Calculated properties

RPBE//rev-vdW-DF2 gives the reaction Mo((CH3)3CN)2Cl* + Al(CH3)3Cl* → Mo((CH3)3CN)2(CH3)Cl* + Al(CH3)2Cl* on Mo(110) (remark: a pose with a barely broken bond is lower; the path may rise further; a lower minimum lies just before the saddle; only an estimate, as no saddle converged; further bonds break past the saddle) an activation barrier with respect to the separately adsorbed reactants of 1.01 eV.

rev-vdW-DF2 gives the reaction HI* + Cl* → HCl* + I* on Rh(111) precovered with 6.0 Cl per nm² (lateral cell area: 1.01 nm²) (remark: this method missed its lab check on clean surfaces' barriers; the barrier may be too low, as DFT didn't follow the whole path; DFT didn't follow the whole path) an activation barrier with respect to the separately adsorbed reactants of 0.61 eV and a reverse Ea relative to isolated adsorbed products of 1.21 eV.

rev-vdW-DF2 predicts that the reaction Ir(hfac)(CO)2* + O* → Ir(hfac)(CO)* + CO2* on Ir(211) (hfac: hexafluoroacetylacetonate) (remark: this method missed its lab check; only an estimate, as no saddle converged) has an activation barrier with respect to the separately adsorbed reactants of 1.86 eV.